First-principles data

Formula  Symmetry  System  Theory  Remark  Surface energy [J/m²]
MgZn2-type BaMg₂  -  (112̄2) surface plane  r²SCAN+rVV10  -  0.63
Ti₄TaIr  C2/m  (101̄) surface plane  r²SCAN  -  2.08
Mo2AlGe3  P3212  (2-1-11) surface  r²SCAN  -  1.94
SrLaInO4  Pnma  (210) surface  r²SCAN  -  0.98
LaTaN₃  P2₁/c  (001) surface plane  r²SCAN  may be polar  1.40
ScZn₂Ge  P4/mmm  (110) surface plane  r²SCAN+rVV10  -  1.44
AgAl₅O₈  F4̄3m  (100) surface plane  r²SCAN+rVV10  -  0.98
Ho₃Ni₆Ga₂  Im3̄m  (100) surface plane, spin-restricted  r²SCAN  -  1.70
SrAlTaO₅  C2/c  (201̄) surface plane  r²SCAN  -  1.21
LiSr₂Zn  Amm2  (011) surface plane  r²SCAN  -  0.44
Bi₂ZrO₅  Pnma  (210) surface plane  r²SCAN  -  0.70
AgAlTeS  I2₁2₁2₁  (101) surface plane  r²SCAN  -  0.30